DFT results

formula, space group, system, method, remark, result
triclinic CoAgCu5, P1, "substitutional Fe on the Cu site (next to 1 Ag, 1 Co and 10 Cu), 1 in 20", DFT (PBEsol), "doubtful: the cells may be in different spin or electronic states, so their differences needn't come from the stated change", substitution energy 0.42 eV
rhombohedral PtNiO2, R-3m, -, HSE06 hybrid DFT, not the ground state, density of states within about 0.2 eV of the Fermi level 0.314 states/eV per atom; spin polarisation near the Fermi level 80.93 %; largest spin moment on one atom 1.337 μB
tetragonal Hf3Cr2N5, I4/mmm, "(1 1 0) surface, 8.8 Å film", r2SCAN meta-GGA, doubtful, spin polarisation near the Fermi level 10.08 %
monoclinic HfSn7B4N4, Cm, -, r2SCAN meta-GGA, doubtful: it includes the strain energy of another functional's geometry, energy of formation 0.22 eV per atom
tetragonal Sr2MgIr4Sb3, P-4m2, "substitutional Sn on the Sb site (5-fold site), 1 in 12", r2SCAN meta-GGA, -, density of states within about 0.4 eV of the Fermi level 0.473 states/eV per atom
Sr2BiI, R-3m, -, r2SCAN meta-GGA, -, hole mass (harmonic mean over directions) 0.456 m_e
hexagonal LaIrGe, P63/mmc, "(11-20) surface, 4.3 Å film", DFT (PBEsol), -, surface energy 1.20 J/m²
YCuSe2, P21/c, "neutral Cu vacancy, 32-atom cell, from the pure elements", HSE06 hybrid DFT, doubtful: it includes the strain energy of another functional's geometry, defect formation energy 1.10 eV
monoclinic Ta4NbFe, C2/m, -, PET-OMat-S (machine-learned potential), -, energy of formation -0.04 eV per atom
InGa2Al2P5, Cm, -, r2SCAN+SOC, -, hole mass (harmonic mean over directions) 0.318 m_e
tetragonal Ca2AsH, P4/nmm, -, SCAN+rVV10, -, hole mass (harmonic mean over directions) 0.571 m_e
monoclinic TeSe2, C2, "substitutional Sb on the Te site, 1 in 8", r2SCAN+rVV10, doubtful: it includes the strain energy of another functional's geometry, substitution energy -0.16 eV
rhombohedral Sc4AgCu2Ga, R-3m, "(10-10) surface, 4.0 Å film", r2SCAN meta-GGA, -, surface energy 1.47 J/m²
monoclinic Pb3Sn2SeTe4, Cm, "neutral vacancy on the Pb sublattice (site 2 of 3), 30-atom cell", WC, -, theoretical widest gap near the Fermi level 0.647 eV; theoretical gap between filled and empty levels 0.000 eV
trigonal RaCd2P2, P-3m1, -, DFT (PBEsol), -, elastic constant C13 32.86 GPa; elastic constant C33 104.2 GPa; elastic constant C44 29.60 GPa; Poisson's ratio (Hill average) 0.255; longitudinal speed of sound in a polycrystal 3.894 km/s; transverse speed of sound in a polycrystal 2.232 km/s
monoclinic La5In3, C2/c, "neutral vacancy on the In sublattice (next to 2 In and 8 La), 32-atom cell", optPBE-vdW, -, density of states within about 0.4 eV of the Fermi level 1.318 states/eV per atom